Relaxed structures from a DFT study of cyclo[CH(SiI3)CHCHCHCH] adsorbed on Si-terminated HfSi(210) (axes b < c < a)

They can include metastable forms and reference structures, such as a clean host or a free molecule. Learned potentials proposed many of the starting structures, and made any amorphous part.

A slab (C5H5Hf24I3Si25), relaxed in rev-vdW-DF2 with the first 20 atoms held:
62
Lattice="11.48 0 0 -4.7718 9.3161 0 0 0 25" pbc="T T F"
Si 0.788 1.233 6
Si 4.815 4.577 6
Si -1.598 5.891 6
Si 2.429 9.235 6
Hf 9.566 1.217 6.156
Hf 3.223 2.393 6.156
Hf 7.18 5.875 6.156
Hf 0.837 7.051 6.156
Hf 6.514 2.595 6.669
Hf 0.172 3.771 6.669
Hf 4.129 7.253 6.669
Hf -2.214 8.428 6.669
Si 4.923 0.411 6.825
Si 8.95 3.754 6.825
Si 2.537 5.069 6.825
Si 6.564 8.412 6.825
Si 2.329 3.303 8.543
Si 7.395 4.618 8.543
Si -0.057 7.961 8.543
Si 5.009 9.276 8.543
Hf 4.691 4.612 8.746
Hf 2.307 9.293 8.721
Hf 0.735 1.112 8.773
Hf -1.649 5.777 8.765
Hf 4.029 1.346 9.237
Hf 1.634 5.985 9.204
Hf 6.801 7.145 9.236
Hf 9.179 2.486 9.28
Si 4.075 7.177 9.32
Si 6.467 2.529 9.392
Si 0.074 3.76 9.374
Si -2.317 8.437 9.401
Si 2.528 7.928 11.113
Hf 2.263 3.35 11.167
Hf 7.37 4.568 11.19
Hf -0.143 8.012 11.172
Hf 4.961 9.173 11.215
Si -0.144 2.093 11.324
Si -2.536 6.765 11.347
Si 4.972 3.329 11.359
Hf 4.356 5.908 11.611
Hf 6.757 1.203 11.705
Hf -0.752 4.822 11.692
Hf 1.556 0.12 11.8
Si 4.012 1.216 12.034
Si 1.667 5.895 12.02
Si 6.646 7.187 12.031
Si 9.05 2.662 12.141
I 3.482 9.136 13.93
H -2.202 9.037 14.134
H 1.666 2.22 14.194
C 1.552 0.023 14.42
C 1.096 1.33 14.452
Si 9.735 2.297 14.455
I -0.586 4.769 14.607
C -4.156 8.494 15.149
C -0.174 1.368 15.241
H 7.439 7.418 15.279
C 6.331 9.271 15.658
H -0.049 2.049 16.106
H 5.503 8.938 16.281
I 8.126 2.751 16.371

A slab (C5H5Hf24I3Si25), relaxed in rev-vdW-DF2 with the first 20 atoms held:
62
Lattice="11.48 0 0 -4.7718 9.3161 0 0 0 25" pbc="T T F"
Si 0.788 1.233 6
Si 4.815 4.577 6
Si -1.598 5.891 6
Si 2.429 9.235 6
Hf 9.566 1.217 6.156
Hf 3.223 2.393 6.156
Hf 7.18 5.875 6.156
Hf 0.837 7.051 6.156
Hf 6.514 2.595 6.669
Hf 0.172 3.771 6.669
Hf 4.129 7.253 6.669
Hf -2.214 8.428 6.669
Si 4.923 0.411 6.825
Si 8.95 3.754 6.825
Si 2.537 5.069 6.825
Si 6.564 8.412 6.825
Si 2.329 3.303 8.543
Si 7.395 4.618 8.543
Si -0.057 7.961 8.543
Si 5.009 9.276 8.543
Hf 0.74 1.125 8.726
Hf 2.304 9.278 8.745
Hf 4.689 4.605 8.761
Hf -1.651 5.777 8.754
Hf 4.042 1.349 9.249
Hf 9.187 2.486 9.19
Hf 1.642 6.001 9.244
Hf 6.788 7.147 9.211
Si 4.063 7.177 9.341
Si 6.47 2.523 9.424
Si 0.072 3.797 9.4
Si -2.319 8.454 9.371
Hf 4.983 9.188 11.149
Si -0.131 2.083 11.187
Hf 2.264 3.354 11.2
Si -2.521 6.825 11.208
Hf -0.127 8.029 11.182
Hf 7.393 4.562 11.262
Si 2.565 7.962 11.275
Si 4.99 3.32 11.389
Hf 4.349 5.902 11.616
Hf 1.564 0.136 11.763
Hf 6.786 1.206 11.825
Si 9.075 2.492 11.88
Hf -0.856 4.695 11.86
Si 4.015 1.212 12.044
Si 6.633 7.232 11.978
Si 1.587 5.863 12.082
H 4.466 9.137 13.873
I 8.589 5.329 14.043
H 1.831 9.008 14.023
C 8.587 0.658 14.148
C 7.194 0.587 14.245
Si -1.012 3.084 14.283
I 0.972 0.968 14.492
C 6.728 1.727 15.021
C 9.072 1.812 14.979
H 5.682 1.936 15.244
C 7.808 2.431 15.47
H 9.66 1.394 15.822
H 7.783 3.289 16.136
I -0.211 4.094 16.509

A slab (C5H5Hf24I3Si25), relaxed in rev-vdW-DF2 with the first 20 atoms held:
62
Lattice="11.48 0 0 -4.7718 9.3161 0 0 0 25" pbc="T T F"
Si 0.788 1.233 6
Si 4.815 4.577 6
Si -1.598 5.891 6
Si 2.429 9.235 6
Hf 9.566 1.217 6.156
Hf 3.223 2.393 6.156
Hf 7.18 5.875 6.156
Hf 0.837 7.051 6.156
Hf 6.514 2.595 6.669
Hf 0.172 3.771 6.669
Hf 4.129 7.253 6.669
Hf -2.214 8.428 6.669
Si 4.923 0.411 6.825
Si 8.95 3.754 6.825
Si 2.537 5.069 6.825
Si 6.564 8.412 6.825
Si 2.329 3.303 8.543
Si 7.395 4.618 8.543
Si -0.057 7.961 8.543
Si 5.009 9.276 8.543
Hf 4.692 4.617 8.74
Hf -1.637 5.772 8.748
Hf 0.738 1.118 8.76
Hf 2.308 9.27 8.751
Hf 4.028 1.347 9.236
Hf 9.189 2.482 9.235
Hf 1.65 6.005 9.239
Hf 6.799 7.139 9.227
Si 6.461 2.523 9.345
Si 0.082 3.777 9.4
Si 4.083 7.181 9.393
Si -2.309 8.433 9.374
Hf 2.263 3.359 11.188
Hf 7.407 4.521 11.165
Hf -0.112 8.018 11.175
Hf 5.027 9.182 11.186
Si 4.978 3.329 11.312
Si -2.52 6.761 11.25
Si 2.591 7.985 11.349
Si -0.13 2.097 11.351
Hf 6.756 1.24 11.614
Hf 1.615 0.119 11.739
Hf -0.827 4.781 11.786
Hf 4.357 5.886 11.76
Si 4.037 1.232 12.036
Si 9.058 2.487 12.016
Si 1.599 5.881 12.041
Si 6.728 7.158 12.105
I -1.691 5.363 14.528
I 1.538 0.081 14.65
I 4.542 5.761 14.603
Si 7.264 6.781 14.712
C 7.426 6.693 16.704
H -3.025 7.062 16.842
H 7.765 4.452 16.922
C 7.139 5.313 17.146
H 6.243 8.588 17.161
C 6.332 7.509 17.272
C 5.963 5.319 17.844
C 5.465 6.674 17.922
H 5.468 4.447 18.268
H 4.54 6.973 18.413

A slab (C5H5Hf24I3Si25), relaxed in rev-vdW-DF2 with the first 20 atoms held:
62
Lattice="11.48 0 0 -4.7718 9.3161 0 0 0 25" pbc="T T F"
Si 0.788 1.233 6
Si 4.815 4.577 6
Si -1.598 5.891 6
Si 2.429 9.235 6
Hf 9.566 1.217 6.156
Hf 3.223 2.393 6.156
Hf 7.18 5.875 6.156
Hf 0.837 7.051 6.156
Hf 6.514 2.595 6.669
Hf 0.172 3.771 6.669
Hf 4.129 7.253 6.669
Hf -2.214 8.428 6.669
Si 4.923 0.411 6.825
Si 8.95 3.754 6.825
Si 2.537 5.069 6.825
Si 6.564 8.412 6.825
Si 2.329 3.303 8.543
Si 7.395 4.618 8.543
Si -0.057 7.961 8.543
Si 5.009 9.276 8.543
Hf 4.689 4.617 8.735
Hf 2.307 9.273 8.732
Hf 0.735 1.118 8.762
Hf -1.649 5.768 8.762
Hf 4.018 1.345 9.17
Hf 1.637 6.004 9.193
Hf 9.183 2.49 9.261
Hf 6.796 7.141 9.255
Si -2.313 8.419 9.345
Si 6.466 2.503 9.371
Si 0.069 3.775 9.394
Si 4.082 7.163 9.377
Si 5.008 3.293 11.188
Hf 2.247 3.373 11.217
Hf 7.396 4.526 11.196
Hf -0.146 8.044 11.203
Si 2.616 7.977 11.192
Hf 5.014 9.193 11.19
Si -0.15 2.094 11.367
Si -2.523 6.742 11.353
Hf 1.553 0.076 11.612
Hf 6.697 1.184 11.71
Hf 4.365 5.844 11.715
Hf -0.827 4.734 11.771
Si 3.909 1.26 11.874
Si 1.571 5.947 11.966
Si 9.003 2.497 12.082
Si 6.653 7.186 12.066
I 3.354 3.947 14.034
I 0.737 8.871 14.089
Si 1.841 6.199 14.376
H 3.892 8.357 14.631
I -0.59 4.951 14.726
H 6.09 6.962 15.201
C 3.959 7.482 15.276
C 5.094 6.777 15.6
C 2.816 6.869 16.003
H 2.067 7.526 16.465
C 4.759 5.757 16.56
C 3.412 5.813 16.823
H 5.464 5.045 16.985
H 2.851 5.167 17.496

A slab (C5H5Hf24I3Si25), relaxed in rev-vdW-DF2 with the first 20 atoms held:
62
Lattice="11.48 0 0 -4.7718 9.3161 0 0 0 25" pbc="T T F"
Si 0.788 1.233 6
Si 4.815 4.577 6
Si -1.598 5.891 6
Si 2.429 9.235 6
Hf 9.566 1.217 6.156
Hf 3.223 2.393 6.156
Hf 7.18 5.875 6.156
Hf 0.837 7.051 6.156
Hf 6.514 2.595 6.669
Hf 0.172 3.771 6.669
Hf 4.129 7.253 6.669
Hf -2.214 8.428 6.669
Si 4.923 0.411 6.825
Si 8.95 3.754 6.825
Si 2.537 5.069 6.825
Si 6.564 8.412 6.825
Si 2.329 3.303 8.543
Si 7.395 4.618 8.543
Si -0.057 7.961 8.543
Si 5.009 9.276 8.543
Hf 0.74 1.116 8.731
Hf -1.645 5.771 8.737
Hf 4.692 4.607 8.757
Hf 2.301 9.275 8.758
Hf 4.034 1.345 9.24
Hf 9.177 2.482 9.223
Hf 1.644 6.005 9.245
Hf 6.791 7.133 9.172
Si 4.066 7.183 9.348
Si 6.46 2.512 9.425
Si 0.065 3.788 9.362
Si -2.324 8.447 9.356
Si -0.122 2.124 11.18
Hf 2.257 3.373 11.184
Hf 7.41 4.525 11.246
Si -2.529 6.807 11.182
Hf -0.137 8.022 11.174
Hf 5.022 9.162 11.21
Si 2.571 7.988 11.327
Si 4.969 3.316 11.371
Hf 4.323 5.883 11.61
Hf 1.516 0.091 11.695
Hf -0.833 4.8 11.682
Hf 6.704 1.213 11.841
Si 6.66 7.103 11.876
Si 3.911 1.209 12.031
Si 9.082 2.456 12.009
Si 1.581 5.878 12.074
I 8.68 5.144 14.037
I 11.14 0.113 14.109
H 0.713 9.286 14.159
H 3.313 8.868 14.301
C 6.222 0.725 14.422
Si 9.68 2.495 14.358
C 7.588 0.496 14.51
C 5.915 1.992 15.072
H 4.922 2.436 15.122
C 8.205 1.604 15.304
C 7.055 2.496 15.621
I -0.111 3.415 16.06
H 8.728 1.22 16.201
H 7.142 3.414 16.198
